DFT results

atomic O adsorbed on α-quartz SiO2(0001) with 9.7 F per nm², coverage 0.70 per nm² | ωB97M-V//r²SCAN+rVV10 (remark: not checked against measurements; a bond of the surface opens) | adsorption energy (negative if bound) -0.91 eV | adsorption energy (against half a free O2 molecule) 1.77 eV
C2H4 adsorbed on Si(100)-(2×1), with one OH and one H on each dimer, and every OH on the same side of the row, coverage 0.85 per nm², intact | r²SCAN+rVV10 (remark: not checked against measurements; at best metastable, as a reacted form is lower in r2SCAN+rVV10) | adsorption energy (negative if bound) -0.31 eV
GaMe3 adsorbed on fluorinated α-Al2O3(0001), with 15.3 bridging F per nm², coverage 0.73 per nm², intact | HSE06-D3//r²SCAN+rVV10 (remark: not checked against measurements) | adsorption energy (negative if bound) -0.49 eV
atomic Br adsorbed on fluorinated monoclinic HfO2(-111), with 18.3 F per nm², coverage 0.76 per nm² | rev-vdW-DF2//r²SCAN+rVV10 (remark: not checked against measurements; the surface is metastable, as it has a lower form; a bond of the surface opens) | adsorption energy (negative if bound) -0.34 eV | adsorption energy (against half a free Br2 molecule) 0.90 eV